Computed values

With ωB97M-V/SMD//B3LYP-D4, we obtain for Si-O bond breaking by HF(aq) in SiO2 modeled as a Si(OH)2F-OSiH3 cluster (microsolvated by 2 extra waters, 1 mol/L etchant, associative route) (remark: this method missed its lab check) a ΔGPC relative to isolated reactants (T = 25 °C) of 13.1 kJ mol⁻¹. Calculations on Tc at the Ti position (Tc_{Ti}) in tetragonal SrTiO3 [I4/mcm, tetragonal] (charge +2, spin 1/2, about C1 symmetry, nucleus: O with 1 Tc at 1.97 Å, 1 Ti at 1.98 Å and 2 Sr at 2.71 to 2.75 Å, 1.97 Å from the atom with the most spin) with HSE (remark: some of the distortion may be the host's own) yield a p-orbital spin population in the atom's PAW sphere of 0.039 electrons. Calculations on a Si dangling bond (backed by two Si and one O) with added S near the interface of HfO2/SiO2 on Si(001) (0.5 Å into the Si from interface 4, the lower (001) face of Si against SiO2) with HSE (remark: one site in one model; a lower structure may be missing; the passivant also bonds to other atoms; its rebonding leaves an atom further out short of a bond; its depth differs with its charge; this method missed its lab check) yield a Fermi energy relative to the Si VBM at which charge states 0 and -1 are equally stable of 0.29 eV. Calculations on gaseous Co(C2Me2)(CO)(NO) (name: (2-butyne)(carbonyl)(nitrosyl)cobalt) with G0W0@ωB97X-D3(BJ)//ωB97X-D3(BJ) (remark: not checked against measurements; spin-contaminated) yield a BE of occupied level 7 (levels counted from the highest, degeneracies grouped) of 9.0 eV, a BE of occupied level 8 (levels counted from the highest, degeneracies grouped) of 9.2 eV, a BE of occupied level 9 (levels counted from the highest, degeneracies grouped) of 9.2 eV, a BE of occupied level 10 (levels counted from the highest, degeneracies grouped) of 10.3 eV, a BE of occupied level 11 (levels counted from the highest, degeneracies grouped) of 10.7 eV and a BE of occupied level 12 (levels counted from the highest, degeneracies grouped) of 10.9 eV. Calculations on a Ga atom (bonded to 4 O; 2.90 Å from the defect) at interstitial H (charge -1; as a hydroxyl; nearest metals In at 2.6 Å, In at 2.6 Å, Ga at 2.8 Å, Ga at 2.9 Å and In at 2.9 Å) in a-InGaO (In:Ga = 2:1) with LAK on r2SCAN geometries (remark: such values missed their lab check; a learned potential made the glass; it may ionize in a larger cell; metals trap two of the electrons, and in HSE06 such forms are almost never as stable as charge +1; includes a lasting rearrangement of the glass) yield a ⁷¹Ga QCC (C_Q) of 26.2 MHz. Calculations on the reaction Si-C + HBr → Si-Br + H-C of one molecule with one Si-C bond in organosilicate glass (SiCOH) with 25% of the bridging O atoms replaced by CH2 (Si32C16O48H32 supercell) (a single typical 1.84 Å bond between the attacked Si (bound to 3 O, 1 C) and the leaving C (bound to 2 H, 2 Si, angles to the bond 110°, 110°, 110°)) with r2SCAN on r2SCAN+rVV10 geometries (remark: barely checked against measurements; the glass is a bond-switching model; probably about 0.2 eV too low, to judge by coupled cluster on molecules) yield a saddle-point energy (isolated molecule + pristine glass taken as zero) of 1.99 eV and an activation barrier ΔE‡ referenced to the molecule's most stable precursor state at the bond of 2.26 eV. Calculations on an O atom (neighbours Ga at 1.86 Å (which has 4 O), In at 2.10 Å (5 O), Zn at 2.12 Å (4 O), In at 2.53 Å (6 O)) in amorphous mixed oxide of indium, gallium and zinc in the atomic proportions 2:1:1 (quenched sample no. 6, free of defects, convolved with a 1 eV broadening function, energies calibrated on the observed peak of ZnO) with LAK with a full core hole on r2SCAN geometries (remark: not checked against measurements; a learned potential made the glass) yield a X-ray absorption cross-section σ at O K-edge peak 1 of 4 of 0.97 Mb, a X-ray absorption cross-section σ at the 2nd of 4 O K-edge peaks of 0.81 Mb, a peak absorption cross section σ_peak at the oxygen K edge (3rd peak out of 4) of 0.81 Mb and an absolute height of the 4th of 4 oxygen K-edge XAS peaks of 0.46 Mb. With HISS + one-dimensional multiphonon theory with HSE06 coupling, we obtain for Ni on Zn's site in wurtzite ZnO [P63mc] (net spin 3 μB at charge +1 and 2 μB at charge 0) (remark: from an extrapolated curve; other routes probably dominate; such values missed their lab check badly, and real capture can be far faster) a direct non-radiative multiphonon capture cross-section for electrons at 300 K, defect initially in charge state +1 of 1.1e-20 cm². With r²SCAN, we obtain for F on O's site next to Ti on Zr's site in monoclinic ZrO2 [P21/c] (in its lowest form at each charge) (remark: the supercell may bias an open shell's anisotropy; not checked against measurements) a lowest eigenvalue of the elastic dipole tensor in charge state 0 (positive for lattice expansion) of -7.4 eV, a second-largest principal component of the elastic dipole tensor for charge state 0 (positive if the defect expands the lattice) of -4.9 eV and a largest principal value of the elastic dipole tensor in charge state 0 (positive for lattice expansion) of -1.8 eV. Calculations on a C interstitial defect (C_{i}) in bixbyite In2O3 (charge state +4, free-carrier scattering neglected, defect concentration 1 × 10²⁰ cm⁻³) with PBEsol (partly with r2SCAN force constants) + T-matrix and Boltzmann transport (remark: the same calculation in r2SCAN missed its lab check on dopants that give free carriers; the defect's scattering is probably a little low) yield a phonon heat conductivity at a temperature of 200 K of 11.4 W/m-K, a phonon heat conductivity at a temperature of 400 K of 6.46 W/m-K and a phonon heat conductivity at a temperature of 600 K of 4.76 W/m-K. Calculations on Zn on Si's site next to Zn on Si's site in diamond cubic Si [Fd-3m] (in its lowest form at each charge) with r²SCAN (remark: the spin is unsure) yield a (0/-) defect level above the top of the valence band of 0.21 eV, a pressure derivative of the (0/-1) level position above the valence-band maximum of 1 meV/GPa and a rate of change with pressure of EC − ET for the (0/-1) level of -19 meV/GPa. With r2SCAN+rVV10, we obtain for the short-circuited CoSi2/o-Hf0.5Zr0.5O2/CoSi2 heterostructure (polar Pca2_1 phase, Si-terminated electrodes, all layers (001)-oriented) (8 cation planes thick, ordered alloy, fluorite-type CoSi2 strained to fit the film, abrupt single-domain model, polarization counted from cubic fluorite, with 1/2 O removed for each outermost cation at its top interface, polarized toward the top interface) (remark: not checked against measurements; the electrode is strained by up to 5.1%) a bulk-normalized out-of-plane polarization at the film's midplane of 97 %. Calculations on the Ir/o-Hf0.5Zr0.5O2/Ir stack in short circuit ((001)-oriented Pca2_1 film, (111)-oriented metal) (tFE = 8 cation layers, ordered alloy, Ir (FCC) strained to match the FE, single domain, abrupt metal/FE interfaces, P = 0 for cubic fluorite) with HSE06 band edges on the r2SCAN+rVV10 line-up (remark: this method missed its lab check; the electrode is strained by up to 6.7%) yield a hole barrier height for polarization directed toward the interface of 2.17 eV. With RPBE//r2SCAN+rVV10, we obtain for the etch step HCl(g) → Cl (on 1 Ga) + H (on 1 O) (HCl splitting its H-Cl bond, starting over Ga and O) on fluorinated β-Ga2O3(010), with 2.9 terminal F and 8.7 bridging F per nm² (1.37 nm² cell) (remark: not checked against measurements; the surface is metastable, as it has a lower form) an adsorption energy of the pre-reaction complex (negative if exothermic) of -0.01 eV, an energy of reaction (infinitely separated reactants to product) of 0.08 eV and an E_product,min − E_reactants for the same dissociation, product bonding not necessarily as written of -0.37 eV. With LAK on r2SCAN geometries, we obtain for an O atom (bonded to 5 Zn; to 4 Zn without the defect; 2.47 Å from the defect) at an O vacancy holding one H (charge -1; as H on metal; the missing O was bonded to 1 In and 3 Zn; nearest metals Zn at 1.3 Å, In at 2.0 Å, Zn at 2.1 Å, Zn at 2.3 Å and Zn at 3.1 Å) in a-InZnO (In:Zn = 1:3) (remark: such values missed their lab check; a learned potential made the glass; it may ionize in a larger cell; metals trap two of the electrons, and in HSE06 such forms are almost never as stable as charge +1) an electric quadrupole coupling constant C_Q of the O-17 nucleus of -2.96 MHz. With LAK on r2SCAN geometries, we obtain for a Ga atom (bonded to 4 O; 3.56 Å from the defect) at interstitial H (charge -1; as H on metal; nearest metals Zn at 1.6 Å, Zn at 1.8 Å, Zn at 2.7 Å, Zn at 3.0 Å and Ga at 3.1 Å) in amorphous In-Ga-Zn oxide (In:Ga:Zn = 1:1:4) (remark: such values missed their lab check; a learned potential made the glass; usually not the lowest form at this charge) a ⁷¹Ga QCC (C_Q) of -11.9 MHz. With rev-vdW-DF2, we obtain for surface decomposition of NH3* to NH2* + H* on the Al termination of NiAl(100) a d(N–H) at the transition state for the bond being cleaved of 1.52 Å, an absolute value of the transition-state imaginary frequency, frozen slab of 1284 cm⁻¹, a net adsorbate charge at the transition state from Bader analysis of -0.88 e and a ΔZPE‡ (forward) of -0.22 eV. With rev-vdW-DF2, we obtain for the reaction Si2Cl6* → 2 SiCl3* on Ni-terminated δ-Ni2Si(100) (axes b < a < c) precovered with 1.9 CH2CHCH2 per nm² (surface cell area 1.05 nm²) (remark: the barrier may be too high, as the path starts above the reactants' lowest state; the layer rearranges into a higher form than its reference, and a lower one may exist) a breaking Si–Si bond length in the transition state of 3.46 Å, an absolute value of the transition-state imaginary frequency, frozen slab of 24 cm⁻¹, a net adsorbate charge at the transition state from Bader analysis of -1.14 e and a ΔZPE‡ (forward) of -0.08 eV. With r2SCAN+rVV10, we obtain for the reaction O-H* + GeH4 → O-GeH3* + H2 (first ligand exchange) on SiO2(101) (α-cristobalite, 4.9 single silanols/nm²) (1.63 nm² supercell) a vacuum-aligned highest occupied eigenvalue of the initial slab of -8.31 eV, a position of the initial slab's lowest empty electronic state relative to E_vac of -1.60 eV and a μz(TS) − μz(initial surface) per cell with z pointing out of the surface of 0.04 e Å. Calculations on DEZ adsorbed on the clean Cu(110) surface (intact molecule, surface coverage 0.93 nm^-2) with r2SCAN+rVV10 (remark: this method missed its lab check) yield an adsorption energy (negative if bound) of -2.02 eV. With HSE06 on r2SCAN geometries, we obtain for Cd on In's site at the In core of the 90° Shockley partial in InP [F-43m] (Burgers vector 1/6⟨112⟩, line along ⟨110⟩, glide plane (111), core structure: glide set, with the double-period reconstruction, one defect per 16.7 Å of line) (remark: not checked against measurements; includes the potential of a charged line, which depends on the cell) a (+1/-1) transition level above the bulk valence band maximum for the defect at the dislocation core of 1.21 eV. With PBEsol on HSE06 geometries, we obtain for B at the Al position neighboring a native N interstitial (B_{Al}–N_{i}) in wurtzite AlN [P6_3mc, hexagonal] (charge +2, spin 1/2, about Cs symmetry, nucleus: Al with 4 N at 1.85 to 1.90 Å, 2.6 Å from the atom with the most spin) a ²⁷Al CQ of 7.07 MHz and a site spin magnetisation (Voronoi-cell integration) of 0.005 electrons. Calculations on the band of the C-C stretch of CH2 bonded to C and Ru (mixed with the C-C stretch of CH3 bonded to C; the lower in wavenumber of 2 such; one mode per cell) at the reacting site after the step Ru(dmbd)(CO)3 → Ru(dmbd)(CO)2* + CO (dmbd = 2,3-dimethylbutadiene) on α-Al2O3(0001) (hydroxylated, bridging OH: 15.3 nm⁻²) (cell area 1.4 nm²) with rev-vdW-DF2 (remark: not checked against measurements; the product may have lower forms) yield an IR intensity per cell with the field normal to the surface of 3.7 km/mol. Calculations on gaseous ZrCl3(NEtMe) (name: trichloro(ethylmethylamido)zirconium) with binary-encounter-Bethe (BEB) theory on G0W0 levels//ωB97X-D3(BJ) (remark: not checked against measurements) yield a total cross section for ionization by electron impact at 10 eV of 0.0627 Å², a total cross section for ionization by electron impact at 12 eV of 0.467 Å², a total cross section for ionization by electron impact at 15 eV of 3.54 Å², a total cross section for ionization by electron impact at 20 eV of 9.56 Å², a total cross section for ionization by electron impact at 30 eV of 17.8 Å² and a total cross section for ionization by electron impact at 50 eV of 24.3 Å².